Calculations on a neutral Te vacancy (site 4 of 4) in In5GaTe4Se2 (P3m1) (36-atom cell, from the pure elements) with r²SCAN yield a defect formation enthalpy ΔH$_f$ of 1.31 eV.
With PET-OMAD-S (machine-learned potential), we obtain for Hf4SbAsP2 (P-6m2) a frequency of the lowest Γ-point optical mode (negative values denote imaginary frequencies) of 76.26 cm⁻¹.
With GGA-PBEsol, we obtain for a (001)-oriented slab of PtNi$_2$ (about 11 Å thick, with Cu for the outermost Ni) a ⟨d$_{NN}$⟩ of 2.536 Å, a thickness d from the bottommost to the topmost atom of 9.034 Å and a distance from a substituent to the closest unsubstituted atom of the slab of 2.535 Å.
Calculations on ZnW$_{17}$N$_{18}$ (R3m, #160) with r²SCAN yield a unit-cell parameter a of 8.555 Å and a lattice parameter c of 17.36 Å.
Calculations on a (0 0 1) slab of Zn$_2$WO$_4$ (C2/c, #15) (6.5 Å film) with WC (remark: doubtful: it includes the strain energy of another functional's geometry) yield a surface energy σ of 0.97 J/m².
With r²SCAN, we obtain for a Hf dopant on a Nb site ($\mathrm{Hf_{Nb}}$) (site 2 of 2) in ordered Ta$_{0.5}$Nb$_{2.5}$Ir (P$\bar{4}$m2, #115) (1 in 20) a near-Fermi-level density of states (DOS, window half-width ≈ 0.4 eV) of 0.628 states/eV per atom.
With MS1, we obtain for the (100) surface of InGaTe3 (C2) (12.8 Å film) (remark: doubtful: it includes the strain energy of another functional's geometry) a surface energy σ of 0.25 J/m².
With HISS, we obtain for a (1 0 0) slab of Pb$_3$Sn$_2$SeTe$_4$ (I4/mmm, #139) (4.5 Å film) a calculated energy band gap of 1.69 eV.
Calculations on MoAlGe (Fmm2, #42) with r²SCAN yield a V/N of 15.0 Å3/atom.
With DSH, we obtain for Nb substituting for Hf in HfZr2SnSe8 (P-3m1) (1 in 4) (remark: doubtful) a total spin moment m$_s$ of the cell of 1 μB.
Calculations on Pd$_2$In$_3$ (P$\bar{3}$m1, #164) with HISS (remark: doubtful) yield a near-Fermi-level density of states (DOS, window half-width ≈ 0.4 eV) of 0.263 states/eV per atom.
Calculations on Ge substituting for P in BaFe2P2O8 (R-3) (1 in 8) with GGA-PBEsol yield a total spin moment m$_s$ of the cell of 33 μB and a largest on-site spin moment of 3.543 μB.